1. m-ZrO2, H interstitial complexed with Cl incorporated on the O sublattice (H_{i}–Cl_{O}), charge state 0, 3-fold coordinated O site, C1 symmetry: RPBE at r2SCAN's lattice shortest H–Zr bond length at the defect (72-site supercell, single k-point) 1.956 Å
2. ordered Hf0.5Zr0.5O2 in Pc, monoclinic, H interstitial complexed with Sc incorporated on the Hf sublattice (H_{i}–Sc_{Hf}), orthorhombic (polar), alternately stacked (001) planes of Hf and Zr, defect charge -2, C1 point symmetry: RPBE at r2SCAN's lattice H-Zr bond distance at the defect site 1.956 Å